O3 adsorbed on bare Ge(100), with buckled dimers (p(2×2)), coverage 0.78 per nm², reacted: split into O (on Ge) and O2 (on Ge), 1 O-O bond opened by rev-vdW-DF2//r2SCAN+rVV10 (remark: the same calculation in r2SCAN+rVV10 missed its lab check; other products may be lower) → E_ads for reactive adsorption from the gas phase (negative if exothermic) -5.81 eV
AlCl3 on the α-cristobalite SiO2(101) facet with 4.9 OCH3 moieties per nm², coverage 0.61 per nm², reacted: split into AlCl2 (on O) and CH3Cl (with CH3 from the surface, unbound), 1 Al-Cl bond opened by ωB97M-V//r2SCAN+rVV10 (remark: not checked against measurements; counts from the monomer, though the vapour can be largely dimers; other products may be lower) → E_ads for reactive adsorption from the gas phase (negative if exothermic) -1.77 eV